Compound & Symmetry & System & Method & Remark & Result \\
\hline
1T-hafnium disulfide & - & - & rev-vdW-DF2 & - & V/N 21.5 Å^3/atom \\
hexagonal WMoTe4 & P-6m2, no. 187 & Bi replacing Te (next to 3 W), substituted fraction x = 1/16 & rev-vdW-DF2 & - & lattice constant a 3.526 Å; unit-cell parameter c 14.17 Å; mean dopant–neighbour distance over the 3 closest atoms 2.883 Å; volumetric strain based on volume per atom 0.151 % \\
monoclinic GeSiN2O & Cm, no. 8 & neutral Ge vacancy defect, 30-atom supercell, referenced to the pure elements & MACE-MPA-0+D3(BJ) (machine-learned potential) & - & E_f 9.14 eV \\
orthorhombic Sn2S3Se & Pmn2_1, no. 31 & free-standing 2D crystal, 1L & r2SCAN+D3(BJ) & doubtful: it includes the strain energy of another functional's geometry & E_form -0.49 eV atom⁻¹ \\